* Mg3Zn2S2SeTe2 (Cm): r²SCAN mean distance from Zn to its 4 nearest neighbours 2.475 Å, mean distance from Mg to its 4 nearest neighbours 2.635 Å
* monoclinic Ba3 Cd1 Sb4 Zn1 (Cm): r²SCAN mean distance from Zn to its 4 nearest neighbours 2.843 Å, mean distance from Cd to its 4 nearest neighbours 2.914 Å
* orthorhombic Be1 Cd2 Se1 Te3 Zn1 (Amm2): HSE mean distance from Zn to its 4 nearest neighbours 2.597 Å
* Cs2MgZnAg2Se4 (C222): r²SCAN mean distance from Zn to its 4 nearest neighbours 2.508 Å
* monoclinic Hg2 Mg1 S6 Zn3 (Cm): r²SCAN mean distance from Zn to its 4 nearest neighbours 2.346 Å
* orthorhombic ordered Zn0.75Cd0.25Se (Amm2): HSE mean distance from Zn to its 4 nearest neighbours 2.489 Å
* MgHgZn2Te4 (Cm): HSE mean distance from Zn to its 4 nearest neighbours 2.685 Å